| Crystal | System | Theory | Remark | Result |
|---|---|---|---|---|
| a-GaZnO (Ga:Zn = 1:2) | O atom (bonded to 1 Ga and 2 Zn at 1.80 to 2.02 Å), quenched sample no. 2, free of defects | LAK on r²SCAN geometries | such values missed their lab check; a learned potential made the glass | quadrupole coupling C_Q of ¹⁷O 4.71 MHz |
| low-density non-crystalline InGaZnO₄ (mass density 5.24 g/cm³) | O atom (bonded to 2 Ga and 1 Zn; 2.28 Å from the defect) at interstitial H (charge -1; as a hydroxyl; nearest metals Zn at 2.4 Å, Ga at 2.6 Å, In at 2.6 Å, In at 2.7 Å and Ga at 2.9 Å) | HSE06 on r²SCAN geometries | such values missed their lab check; a learned potential made the glass; metals trap two of the electrons, and in HSE06 such forms are almost never as stable as charge +1 | quadrupole coupling C_Q of ¹⁷O 5.01 MHz |
| a-In–Ga–Zn–O with cation ratio In:Ga:Zn = 2:1:1 | O atom (bonded to 1 In, 1 Ga and 1 Zn at 1.85 to 2.23 Å), quenched sample no. 5, free of defects | DFT (r2SCAN) | such values missed their lab check; a learned potential made the glass | quadrupole coupling C_Q of ¹⁷O 3.50 MHz; field-gradient asymmetry η 0.45 |
| a-InGaO (In:Ga = 1:1) | O atom (bonded to 3 In and 1 Ga; 2.78 Å from the defect) at an O vacancy (charge 0; the missing O was bonded to 3 In and 1 Ga; nearest metals Ga at 1.7 Å, In at 2.0 Å, In at 2.5 Å, In at 2.7 Å and In at 3.2 Å) | LAK on r²SCAN geometries | such values missed their lab check; a learned potential made the glass; it may ionize in a larger cell | quadrupole coupling C_Q of ¹⁷O -1.32 MHz |
| amorphous In-Zn oxide (In:Zn = 1:5) | O atom (bonded to 1 In and 3 Zn at 2.01 to 2.10 Å), defect-free, quenched sample 2 | LAK on r²SCAN geometries | such values missed their lab check; a learned potential made the glass | quadrupole coupling C_Q of ¹⁷O 2.94 MHz |
| a-In–Ga–Zn–O with cation ratio In:Ga:Zn = 3:1:2 | O atom (bonded to 3 In and 1 Zn at 1.99 to 2.20 Å), quenched sample no. 1, free of defects | LAK on r²SCAN geometries | such values missed their lab check; a learned potential made the glass | quadrupole coupling C_Q of ¹⁷O -1.76 MHz |
| a-InZnO (In:Zn = 1:1) | O atom (bonded to 3 In at 2.05 to 2.12 Å), quenched sample no. 4, free of defects | LAK on r²SCAN geometries | such values missed their lab check; a learned potential made the glass | quadrupole coupling C_Q of ¹⁷O 5.02 MHz |
| a-In–Ga–Zn–O with cation ratio In:Ga:Zn = 4:1:1 | O atom (bonded to 2 In and 2 Zn; 2.63 Å from the defect) at an O vacancy holding two H (charge +2; as one H on metal and a hydroxyl; the missing O was bonded to 2 In, 1 Ga and 1 Zn; nearest metals In at 1.6 Å, Ga at 2.4 Å, In at 2.5 Å, Zn at 2.8 Å and In at 3.7 Å) | LAK on r²SCAN geometries | such values missed their lab check; a learned potential made the glass; the sign means little, as η is near 1 | quadrupole coupling C_Q of ¹⁷O -1.26 MHz |
| amorphous In-Ga-Zn oxide (In:Ga:Zn = 2:2:1) | O atom (bonded to 3 In and 1 Zn; 2.71 Å from the defect) at interstitial H (charge -1; as H on metal; nearest metals Zn at 1.9 Å, In at 1.9 Å, In at 2.1 Å, In at 3.2 Å and In at 3.3 Å) | DFT (r2SCAN) | such values missed their lab check; a learned potential made the glass; usually not the lowest form at this charge | quadrupole coupling C_Q of ¹⁷O 1.87 MHz; field-gradient asymmetry η 0.73 |
| a-In–Ga–Zn–O with cation ratio In:Ga:Zn = 1:3:2 | O atom (bonded to 1 In, 1 Ga and 1 Zn; 2.51 Å from the defect) at an O vacancy holding two H (charge 0; as two H on metals; the missing O was bonded to 2 In and 1 Ga; nearest metals In at 1.8 Å, Ga at 1.8 Å, In at 2.3 Å, Ga at 3.1 Å and Ga at 3.2 Å) | DFT (r2SCAN) | such values missed their lab check; a learned potential made the glass | quadrupole coupling C_Q of ¹⁷O 4.67 MHz; field-gradient asymmetry η 0.67 |
| a-In–Ga–Zn–O with cation ratio In:Ga:Zn = 3:1:1 | O atom (bonded to 2 In and 2 Zn; 3.27 Å from the defect) at an O vacancy (charge +2; the missing O was bonded to 2 In, 1 Ga and 1 Zn; nearest metals Zn at 2.1 Å, In at 2.5 Å, In at 2.5 Å, Ga at 2.7 Å and In at 3.5 Å) | LAK on r²SCAN geometries | such values missed their lab check; a learned potential made the glass; includes a lasting rearrangement of the glass | quadrupole coupling C_Q of ¹⁷O 1.20 MHz |
| a-In–Ga–Zn–O with cation ratio In:Ga:Zn = 10:1:1 | O atom (bonded to 4 In at 2.15 to 2.63 Å), quenched sample no. 2, free of defects | HSE06 on r²SCAN geometries | such values missed their lab check; a learned potential made the glass | quadrupole coupling C_Q of ¹⁷O 0.87 MHz |
| a-In–Ga–Zn–O with cation ratio In:Ga:Zn = 2:1:2 | O atom (bonded to 1 In and 2 Zn; 3.56 Å from the defect) at an O vacancy holding one H (charge -1; as H on metal; the missing O was bonded to 1 In, 1 Ga and 1 Zn; nearest metals Ga at 1.8 Å, Zn at 2.0 Å, In at 2.5 Å, Zn at 3.0 Å and Zn at 3.3 Å) | DFT (r2SCAN) | such values missed their lab check; a learned potential made the glass; it may ionize in a larger cell; metals trap two of the electrons, and in HSE06 such forms are almost never as stable as charge +1; includes a lasting rearrangement of the glass | quadrupole coupling C_Q of ¹⁷O 5.03 MHz; field-gradient asymmetry η 0.29 |
| a-In–Ga–Zn–O with cation ratio In:Ga:Zn = 4:2:3 | O atom (bonded to 3 In and 1 Zn; 3.18 Å from the defect) at an O vacancy (charge 0; the missing O was bonded to 1 In and 2 Ga; nearest metals Ga at 1.5 Å, In at 1.7 Å, Ga at 2.9 Å, In at 3.0 Å and Zn at 3.2 Å) | HSE06 on r²SCAN geometries | such values missed their lab check; a learned potential made the glass | quadrupole coupling C_Q of ¹⁷O -2.75 MHz |
| amorphous In-Ga-Zn oxide (In:Ga:Zn = 1:4:1) | O atom (bonded to 3 Ga; 2.76 Å from the defect) at interstitial H (charge -1; as H on metal; nearest metals Ga at 1.6 Å, Ga at 2.5 Å, In at 2.7 Å, Ga at 2.9 Å and Ga at 3.4 Å) | LAK on r²SCAN geometries | such values missed their lab check; a learned potential made the glass; usually not the lowest form at this charge | quadrupole coupling C_Q of ¹⁷O 4.55 MHz |
| a-In–Ga–Zn–O with cation ratio In:Ga:Zn = 1:1:2 | O atom (neighbours Zn at 1.97 Å (which has 4 O), Zn at 2.01 Å (3 O), Zn at 2.03 Å (4 O), In at 2.17 Å (6 O); 3.1 Å from the defect) at an O vacancy (charge 0; the missing O was bonded to 1 Ga and 2 Zn; nearest metals Ga at 1.5 Å, Zn at 1.6 Å, Zn at 2.0 Å, Zn at 3.5 Å and Zn at 3.6 Å) | LAK on r²SCAN geometries | such values missed their lab check; a learned potential made the glass | quadrupole coupling C_Q of ¹⁷O 1.65 MHz; field-gradient asymmetry η 0.82 |